Calculated properties

According to r²SCAN+rVV10//rev-vdW-DF2, the reaction Ni(CH3N(CH2)CH2CH(CH3)O)(dmap)* → Ni(dmap)* + CH3N(CH2)CH2CH(CH3)O* on Ni-terminated δ-Ni2Si(100) (axes b < a < c) (dmap: 1-dimethylamino-2-propoxide) (remark: the same calculation in rev-vdW-DF2 missed its lab check; the saddle has no imaginary mode on a rigid slab) has a forward barrier E_a,fwd, referenced to the adsorbed reactant of 0.89 eV.
At the r2SCAN level, the Σ7 (111) twist grain boundary in diamond-cubic Si (remark: not checked against measurements; the cut leaves faces that lie above the crystal's plain ones; may depend on the cell's size) shows a work of separation per unit area of 2.76 J/m^2.
According to ωB97M-V/SMD//B3LYP-D4 with 12 explicit outer waters plus a DLPNO-CCSD(T) correction found without them, the formation of the [WO2F2(OH)(H2O)]⁻ anion by H⁺ release from aqueous [WO2F2(H2O)2] (remark: the same calculation in ωB97M-V/SMD missed its lab check; the method's mean absolute error on like measurements is 1.9 log units) has a pK_a at 25 °C of 3.5.
At the ωB97X-D3(BJ) level, gaseous VMe2⁺ (quintet, rearranged, cation of: dimethylvanadium) shows a zero-point energy of 2.064 eV.
At the detailed balance with unit sticking on rev-vdW-DF2 level, Si(CH3)3(OC(CH3)(CHC(CH3)(O)))* on Mo(110) (remark: this method missed its lab check on binding energies) shows a log10 of the rate constant for desorption in s⁻¹ at 200 °C of -14.9, a log10 of the rate constant for desorption in s⁻¹ at 300 °C of -8.6 and a log10 of the rate constant for desorption in s⁻¹ at 400 °C of -4.2.
According to r²SCAN+rVV10, the reaction O-H* + SiH3(NiPr2) → O-SiH3* + HNiPr2 (first ligand exchange) on hydroxylated (0001) surface of wurtzite-type ZnO, bearing 5.6 bridging OH groups per square nanometre (1.08 nm² surface cell) (remark: this method missed its lab check on barriers; a barrierless path may exist; the polar slab has an unscreened field) has an energy of the transition state above the separated reactants of -1.15 eV and a reverse reaction barrier relative to the adsorbed product state of 0.05 eV.
According to r²SCAN+rVV10, a short-circuited metal-insulator-metal stack (metal: Pt(111), insulator: wurtzite Al0.67Sc0.33N(0001)) (8 cation planes thick, ordered alloy with zigzag chains of the rarer cation, fcc Pt strained to fit the film, abrupt single-domain model, with Al in place of all the outermost cations at its top interface, polarized toward the top interface, planes counted from the interface that the polarization points away from) (remark: not checked against measurements) has a cation–anion polar displacement along the film normal in cation plane 7 of 0.51 Å and a cation–anion polar displacement along the film normal in cation plane 8 of 0.53 Å.
According to ωB97M-V//ωB97X-D3(BJ), the gas-phase ion-pair dissociation e⁻ + Zr(O)H2 → ZrH2⁺ + O⁻ + e⁻ (remark: not checked against measurements; unsure, as CCSD(T) disagrees) has a thermochemical threshold at 0 K of 13.25 eV.
At the r²SCAN+rVV10 level, a supported Ir_6 cluster on bare TiN(100) (prior to any reaction with the substrate) (remark: this method missed its lab check; a larger cell may hold a lower, longer shape) shows an energy of the heaped or upright form less the flat-lying form of -0.77 eV.
According to r²SCAN on HSE06 geometries, a F(i)-v(Si) pair in 4H-carborundum (4H polytype, charge -2, spin 1/2, on the quasi-cubic site of Si, about Cs symmetry, nucleus: C with 3 Si at 1.77 Å, 3.55 Å from the atom with the most spin, mean of 2 alike) (remark: in a test radical the isotropic part was over 25% off the all-electron value) has a ¹³C isotropic hyperfine parameter a_iso of 12.7 MHz and an axial component b of the carbon-13 hyperfine tensor (A∥ = a + 2b) of 6.45 MHz.
At the PBEsol level, the fcc Ir(111) / 3.5 C atoms per nm² / fcc Ir(111) junction (listed from the bottom up, close-packed rows parallel, the two leads aligned) (remark: the same calculation in r2SCAN missed its lab check; an idealized interface) shows a separation energy per unit area at the weakest plane of 4.87 J/m^2.
At the ωB97M(2) with measured sublimation enthalpies and rev-vdW-DF2's formation energy of the solid level, the reaction NiCp(NO)(g) + 2 SiH3Cl(g) → NiSi2(s) + 5/2 C2H2(g) + 2 H2(g) + NO(g) + 2 HCl(g) (remark: the same calculation in ωB97M-V missed its lab check) shows a reaction enthalpy ΔH at T = 298 K of 6.01 eV.
At the PBEsol level, randomly placed interstitial H atoms in Ru in P63/mmc (3.1 per 100 lattice sites) shows a d_min(H–H) of 2.20 Å, a shortest H–Ru distance of 1.89 Å and a d_min(Ru–Ru) of 2.57 Å.
According to scalar-relativistic r²SCAN, neutral atomic thallium in the gas phase (lowest-energy UKS solution found) has a highest occupied orbital energy of -2.89 eV.
According to harmonic transition-state theory on optB88-vdW//rev-vdW-DF2, decomposition of adsorbed Rh(CH2CHCH2)3 to adsorbed Rh(CH2CHCH2)2 and adsorbed CH2CHCH2 on the Rh(211) surface (remark: the same calculation in rev-vdW-DF2 missed its lab check on barriers; it probably has a faster way to split; DFT didn't follow the whole path) has a log10(k_1/s⁻¹), forward step, T = 200 °C of 10.1, a log10(k_1/s⁻¹), forward step, T = 300 °C of 10.5, a log10(k_1/s⁻¹), forward step, T = 400 °C of 10.7, a log10 k_b (s⁻¹ per site, unit coverages) at 300 °C of -1.6 and a common logarithm of the reaction probability per molecule striking the surface from the gas at 300 °C of 0.0.
According to r2SCAN, an O atom (bonded to 3 In and 1 Zn; 3.97 Å from the defect) at an O vacancy (charge +2; the missing O was bonded to 2 In, 1 Ga and 1 Zn; nearest metals Ga at 2.3 Å, In at 2.3 Å, In at 2.5 Å, Zn at 2.7 Å and In at 3.6 Å) in a-In–Ga–Zn–O with cation ratio In:Ga:Zn = 4:1:1 (remark: not checked against measurements; a learned potential made the glass; includes a lasting rearrangement of the glass; without the cell's charged background, about 0.2 eV higher per unit of positive charge; with the core hole its sign may differ) has an initial-state O 1s core-level binding energy shift relative to the O average in the defect-free film of 0.13 eV and a defect-induced initial-state shift in the O 1s binding energy of the same atom of 0.17 eV.
At the ωB97M-V//PBE0-D3(BJ) level, the gas-phase reaction Al(CH2CHCH2)I2 → AlI2 + CH2CHCH2 (remark: not checked against measurements) shows a molar enthalpy of reaction at 298 K of 271.0 kJ/mol.
According to r²SCAN+rVV10, cerium-alloyed rutile TiO2 containing 1 Ce in place of Ti per 8 formula units (stress-free, space group Cm) (remark: not checked against measurements; its symmetry isn't settled) has an effective coordination number of Ce of 6, a largest Ce displacement magnitude u_max from ideal positions of 0.01 Å and a largest O displacement magnitude u_max from ideal positions of 0.27 Å.
According to LDA, anatase TiO2 with 2 Al for Ti and 2 Ta for Ti in 8 formula units (lowest arrangement found, stress-free, space group C222, the ideal anatase cell's axes a ≤ b, single domain at 0 K and fixed strain) (remark: the same calculation in r2SCAN+rVV10 missed its lab check) has a minimum eigenvalue of the total (electronic + ionic) dielectric tensor of 19.3, a middle eigenvalue of ε_static of 27.5 and a max. principal static k-value of 31.2.
According to scalar-relativistic LDA, an isolated pair of neutral Ne and Lu atoms (lowest electronic state found, head-on collision, by centre-of-mass energy) (remark: not checked against measurements) has a r_min at 1000 eV of 0.504 Å and a r_min at 3000 eV of 0.346 Å.
At the ωB97M-V//ωB97X-D3(BJ) level, the gas-phase dissociative ionization e⁻ + AlMe2(OAc) → AlMe2⁺ + OAc + 2 e⁻ (remark: not checked against measurements) shows a thermochemical threshold at 0 K of 12.15 eV.
According to r²SCAN+rVV10, the band of the N-H stretch of hydrogen-bonded NH bonded to two Si (the lower in wavenumber of 2 such; one mode per cell) on amorphous Si2N2O with 1.7 NH2, 3.4 OH and 3.4 NH per nm² (1.2 nm² cell) (remark: one small patch, and a learned potential made the glass) has a mean internuclear distance r of the bonds taking part in the stretch of 1.019 Å, a longitudinal interatomic force constant (Cartesian IFC) of the bond of 38.7 eV/Å² and a H-bond length d(H···N) of 2.09 Å.
According to RPBE//rev-vdW-DF2, the reaction Mo(C6H6)2(g) + 2 SiH3N(CH3)2(g) → MoSi2(s) + 2 C6H6(g) + 2 CH3NCH2(g) + 4 H2(g) (remark: this method missed its lab check, putting depositions too far uphill) has a ΔE_elec of reaction of -0.88 eV, a reaction free energy ΔG(T = 200 °C, p_i = 1 bar for each gas) of -4.33 eV, a reaction free energy ΔG(T = 300 °C, p_i = 1 bar for each gas) of -4.96 eV and a reaction free energy ΔG(T = 400 °C, p_i = 1 bar for each gas) of -5.59 eV.
According to LC-ωPBE-D3(BJ)/SMD//B3LYP-D4, the splitting of the SiHF-Si bond by H2O at a (100)-type edge atom of a water-solvated ten-atom silicon cage with dangling bonds saturated by hydrogen (associative reaction in pure water with 3 more waters included explicitly) (remark: this method missed its lab check) has a Gibbs free energy of the product complex relative to the separated reactants at 25 °C of -48.2 kJ/mol.